DFT results

bare Mo(110), band of the antisymmetric Mo-C stretch of C bonded to three Mo and O (mixed with the skeletal bend at C bonded to three Mo and O; one mode per cell) at the reacting site after the step Ru(dmbd)(CO)3 → Ru(dmbd)(CO)2* + CO* (dmbd = 2,3-dimethylbutadiene), 1.1 nm² cell
functional: rev-vdW-DF2
remark: such values missed their lab check in r2SCAN+rVV10; the product may have lower forms
band position (harmonic approximation): 298 cm-1

Al diffusion along the coincidence interface of Cu(111) with bcc Ta(110), matched at 14:10 surface cells, rotated by 10.2°, Ta strained by 3.1% and -2.7%
functional: RPBE
remark: the same calculation in r2SCAN missed its lab check; an idealized interface; may depend on the cell's width
Q = E_f + Em along [-101] (E_f = 0 if no defect must form): 1.44 eV
Q = E_f + Em along [1-21] (E_f = 0 if no defect must form): 1.44 eV
activation energy in the easiest direction minus the bulk value: -0.20 eV
lowest grain-boundary diffusion activation energy relative to bulk, including the segregation energy: -0.26 eV

alpha-Al₂O₃, arsenic dopant on an aluminum site (As_Al), net spin 0 μB at charge +2 and 1 μB at charge +1
functional: HISS
remark: one charge is never the lowest (negative U); such values missed their lab check
Franck–Condon relaxation energy in charge state +2 after a vertical transition from charge state +1: 2.13 eV
S (q = +2, from the q = +1 geometry): 26
effective phonon energy ħΩ in charge state +2, along the +2/+1 configuration coordinate: 77 meV
Franck–Condon relaxation energy in charge state +1 after a vertical transition from charge state +2: 2.31 eV
S (q = +1, from the q = +2 geometry): 30
effective phonon energy ħΩ in charge state +1, along the +2/+1 configuration coordinate: 72 meV

the reaction Ir(hfac)* → Ir* + hfac* on Ir(100), hfac: hexafluoroacetylacetonate
functional: optB88-vdW//rev-vdW-DF2
remark: the same calculation in rev-vdW-DF2 missed its lab check; an earlier saddle may be higher; no saddle was found on the path
energy barrier of the proposed pathway from the adsorbed reactant: 0.75 eV

amorphous In-Ga-Zn-O (In:Ga:Zn = 2:3:1), O atom (bonded to 1 In and 2 Ga; 2.78 Å from the defect) at an O vacancy holding one H (charge +1; as H on metal; the missing O was bonded to 1 In and 2 Ga; nearest metals Ga at 1.8 Å, In at 2.2 Å, Ga at 2.5 Å, Ga at 3.4 Å and Ga at 3.8 Å)
functional: r²SCAN
remark: such values missed their lab check; a learned potential made the glass; the sign means little, as η is near 1
C_Q (e²qQ/h) of ¹⁷O: 4.20 MHz
electric field gradient asymmetry parameter: 0.90

the gas-phase dissociation LaCl3(py) → LaCl2(py) + Cl, py: pyridine
functional: ωB97M-V//ωB97X-D3(BJ)
remark: not checked against measurements
D_0: 5.05 eV

anatase TiO₂(001) ALD starting surface with 4.7 terminal hydroxyls (OH) per nm², reaction O-H* + O-Ti(OMe)3* → (O)2Ti(OMe)2* + MeOH (later ligand exchange; following O-H* + Ti(OMe)4 → O-Ti(OMe)3* + MeOH; the grafted Ti is bonded to one O and one OH of the surface), 1.28 nm² cell
functional: RPBE//r²SCAN+rVV10
remark: r2SCAN+rVV10 missed its lab check on barriers; may be largely strain
energy barrier: 1.00 eV
backward barrier from the adsorbed products: 0.03 eV

tetragonal NbAl₃ (I4/mmm), V_Al–N complex, the lowest of the inequivalent Al sites, N next to 3 Al and 2 Nb, including the vacancy's formation, N taken from N2 gas, removed Al referred to the pure element
functional: PBEsol on rescaled r²SCAN geometries
remark: not checked against measurements
E_sol (no ZPE): 1.48 eV
E_sol incl. r2SCAN ZPE: 1.50 eV

Si(111)–OH at 100% coverage of the Si atop sites, band of the Mo-O stretch of O bonded to Mo and Si (mixed with the Si-O stretch of O bonded to Mo and Si; bend of OH bonded to Si; one mode per cell) at the reacting site after the step O-H* + MoO2Cl2 → O-MoO2Cl* + HCl, 1.2 nm² cell
functional: r²SCAN+rVV10
remark: an idealized termination; the product may have lower forms
mean bond length ⟨r⟩ of the stretching bonds: 1.817 Å
Cartesian spring constant between the bonded atoms along the internuclear axis: 27.1 eV/Å²
proportion of the band due to the named motion: 34 %

wurtzite GaN (P6₃mc), lithium-oxygen pair (Li_Ga–O_N), charge +1, spin 1, about C1 symmetry, nucleus: Ga with 4 N at 1.93 to 1.95 Å, 1.95 Å from the atom with the most spin, the 3rd highest in isotropic coupling's size of 3 such
functional: r²SCAN on HSE06 geometries
remark: the isotropic part lacks core polarization; in a test radical the isotropic part was over 25% off the all-electron value
isotropic hyperfine parameter a(⁶⁹Ga): -50.4 MHz
axial hyperfine coupling constant b of ⁶⁹Ga (with A∥ = a + 2b): 1.01 MHz

ligand dissociation step Al(N(CH₃)₂)2L* → Al(N(CH₃)₂)L* + N(CH₃)₂* (L = N,N'-dimethylacetamidinate) on Al/Ru-terminated RuAl(110), Me-amd: N,N'-dimethylacetamidinate
functional: optB88-vdW//rev-vdW-DF2
remark: the same calculation in rev-vdW-DF2 missed its lab check
transition-state energy relative to the adsorbed reactant: 0.58 eV
transition-state level on the energy profile, with the gas-phase reactant as zero: -2.06 eV

H adatom on Al/Co-terminated CoAl(110) with 6.6 CH₃ per nm² preadsorbed, 0.91 nm² cell
functional: rev-vdW-DF2
net Bader charge of the adsorbate: -0.48 e
Δφ on adsorption: -0.09 eV
highest unscaled harmonic adsorbate frequency ω_max: 1153 cm-1

reactant complex of the gas-phase abstraction Hf(N(CH3)2)3Cp + H → Hf(CH3NCH2)(N(CH3)2)2Cp + H2, doublet
functional: ωB97X-D3(BJ)
entropy relative to the separated reactants at 298 K and 1 bar: -112.5 J/(mol K)
Hf–H distance for the extra bond between the two reactants: 1.99 Å
bond order (Mayer) of the additional Hf···H bonding interaction between the reactants: 0.70
N–H distance for the extra bond between the two reactants: 1.96 Å
bond order (Mayer) of the additional N···H bonding interaction between the reactants: 0.14
Hirshfeld group charge Q of the atoms originating from the first reactant: 0.11 e

amorphous InGaZnO4 with 6.9 OH per nm², band of the Mo-O stretch of O bonded to Ga and Mo (the lower in wavenumber of 2 such; one mode per cell) at the reacting site after the step O-MoO2Cl* + H2O → O-MoO2(OH)* + HCl (earlier: MoO2Cl2 binds at O-H and loses Cl as HCl), 1.2 nm² cell
functional: rev-vdW-DF2
remark: such values missed their lab check in r2SCAN+rVV10; one small patch, and a learned potential made the glass; the product may have lower forms
band position (harmonic approximation): 800 cm-1

cubic Sc₂O₃, hafnium-vacancy pair (Hf_Sc–V_Sc), in the lowest form on its migration path
functional: HSE
remark: not checked against measurements
lowest principal elastic dipole moment at charge -2 and EF = Ev (positive sign: defect expands the lattice): 7.1 eV
intermediate principal double-force moment of the defect (elastic dipole, positive = expansive), charge -2, Fermi level at the top of the valence band: 7.6 eV
largest principal elastic dipole component, q = -2, Fermi level referenced to and set at the VBM (positive sign for lattice dilation): 15.4 eV

α-cristobalite SiO₂(101) surface with 4.9 single silanol groups/nm², reaction O-ZnCl* + H2O → O-Zn(OH)* + HCl (co-reactant's ligand exchange; following O-H* + ZnCl2 → O-ZnCl* + HCl; the grafted Zn is bonded to one O and one OH of the surface), 1.63 nm² cell
functional: RPBE//r²SCAN+rVV10
remark: r2SCAN+rVV10 missed its lab check on barriers
energy barrier relative to the adsorbed reactants: 1.51 eV
transition-state energy relative to the separated reactants: 0.94 eV
backward activation energy from the adsorbed product complex: 0.17 eV
overall barrier Eb (biggest climb from any state to a downstream state, up to and including desorption): 1.51 eV

2H-AlN, scandium-vacancy pair (Sc_Al–V_Al), charge 0, spin 3/2, about Cs symmetry, nucleus: Al with 4 N at 1.86 to 1.89 Å, 3.8 Å from the atom with the most spin, mean of 2 alike
functional: r²SCAN on HSE06 geometries
²⁷Al quadrupolar coupling constant: -3.01 MHz
Voronoi spin population of the atom: -0.002 electrons

hexagonal V₂AlC (P6₃/mmc), vacancy-mediated manganese diffusion, on Al's site, paired with a vacancy of Al
functional: optB86b-vdW on r²SCAN geometries
remark: the same calculation in r2SCAN missed its lab check; diffusion in real samples may be far faster
diffusion activation energy at the equilibrium vacancy concentration, bulk Al reference: 3.83 eV

Si2N2O (Cmc21), Al on Si's site next to O on N's site, charge -1, spin 1/2, about C1 symmetry, nucleus: O with 2 Si at 1.62 to 1.63 Å, 1.62 Å from the atom with the most spin
functional: r²SCAN on HSE06 geometries
remark: this charge is never the stable one
CQ(¹⁷O): -4.30 MHz
Voronoi spin population of the atom: 0.088 electrons

substitutional silver on an zirconium site in a-Zr₄₁Si₁₁N₄₈, mean over sites
functional: PBEsol on r²SCAN geometries
remark: not checked against measurements; a learned potential made the glass; some hops don't start from their lowest state; other atoms move most in some hops; sites were chosen for an easy hop of the host's atom
ΔE‡ for the hop into a neighboring Zr vacancy: 0.19 eV

cubic CoSi₂ (Fm-3m), tin atoms randomly occupying silicon lattice sites, 5.8 per 100 lattice sites, or 9% of the Si sites
functional: LDA on PBEsol geometries
g(EF), electronic density of states per atom at the Fermi level: 0.34 states/(eV atom)

step Si₃H₈* → SiH₃SiH₂SiH₂* + H* on Si-precovered CsCl-type RuSi(110) (Ru/Si termination, 14.4 Si nm⁻²), 0.97 nm² cell
functional: harmonic transition-state theory on rev-vdW-DF2
remark: this method missed its lab check on clean surfaces' barriers
decadic logarithm of the forward rate coefficient in s⁻¹ at 200 °C: 5.4
decadic logarithm of the forward rate coefficient in s⁻¹ at 300 °C: 6.6
decadic logarithm of the forward rate coefficient in s⁻¹ at 400 °C: 7.4
log₁₀ of the surface reaction probability per collision from the gas phase at 300 °C: -5.8

amorphous HfO2 on amorphous InGa3Zn2O8, O atom (bonded to 2 Ga at 1.81 to 1.88 Å and 1 Zn at 1.93 Å; 3.2 Å from the defect's centre; 5.6 Å into the amorphous InGa3Zn2O8 from the other interface) at an O vacancy with added N (charge -1; 6.2 Å into the amorphous InGa3Zn2O8 from the interface) in a stack
functional: PBEsol ΔSCF on HSE06 geometries
remark: atoms' shifts narrowly missed their lab check; one small model of the interface; includes a wider rearrangement of the stack
O 1s core-level shift relative to the same atom in the defect-free structure: -0.32 eV
initial-state contribution to the O 1s core-level shift relative to the same atom without the defect: -0.33 eV
O 1s ΔBE, final-state part (with defect minus without, same atom): 0.01 eV

trigonal W₂C (P-31m), nitrogen in an interstitial position (Nᵢ), most stable site, N taken from N2 gas
functional: r²SCAN+rVV10 on rescaled r²SCAN geometries
remark: not checked against measurements; the lowest interstitial has a host atom off its site, which may take a high barrier to reach; in the undisturbed crystal it would dissolve less, bind to vacancies more strongly and perhaps move faster
E_sol (no ZPE): 0.79 eV
E_sol incl. r2SCAN ZPE: 0.81 eV